When Cs5BaPd9Se12 (Cmme, no. 67) is calculated with r2SCAN, the volume per atom is 28.9 Å³/atom. We ran r2SCAN+U+rVV10 on Li2Mo2O7 (P-1, no. 2) and found that its modulus of rigidity is 26 GPa and its Young's modulus (Y) is 68 GPa. We ran r2SCAN+rVV10 on Y9In3N2 (P-3m1, no. 164) (remark: the magnetic order is undecided) and found that its maximum local magnetic moment is 0.08 μB, its spontaneous magnetization is 0.06 T and its magnitude of the spin polarisation P at the Fermi energy is 29 %. When TiFePt2 (I4/mmm) is calculated with r2SCAN, the calculated VBM–CBM gap is 0.00 eV. When the (210) surface of Y4C5 (Pbam) is calculated with r2SCAN+rVV10, the specific surface energy is 1.53 J m⁻². We ran r2SCAN+rVV10 on Ag5Al3Se6I2 (I-43m, no. 217) and found that its formation energy from the elements is -0.57 eV per atom. When a neutral missing O atom (V_O) in Pr2PdSnO7 (Imma, no. 74) (O-rich) is calculated with r2SCAN, the formation enthalpy is 2.19 eV. We ran r2SCAN on TaPd17Zn7Al7 (F-43m) and found that its volume per atom is 14.3 Å³/atom. When Ta16W16O87Te (R3m) is calculated with r2SCAN+rVV10, the calculated VBM–CBM gap is 1.73 eV. When Ho7FeI12 (R-3, no. 148) is calculated with HSE06 (remark: 4f levels left out), the calculated smallest direct band-gap energy Eg,dir is 0.59 eV. We ran r2SCAN+U on K2CuCrF6 (Fm-3m) and found that its formation energy from the elements is -2.73 eV per atom. We ran r2SCAN+rVV10 on Nb3Se8Br4 (Ccce, no. 68) and found that its crystal density is 5.10 g/cm³, its E_compound − E_competing phases is 51 meV per atom and its atomization energy per atom is 3.96 eV per atom.